Calculated properties

When Ga₂STe₂ (No. 12) (shear strain of +3.6% between the [001] and [010] directions) is calculated with rev-vdW-DF2, the conduction-band effective mass is 0.28 m_e.
We ran PBEsol on ordered Cd₀.₅Mg₀.₅S₀.₂₅Se₀.₇₅ (No. 156) and found that its elastic Debye temperature θ_D is 213.1 K.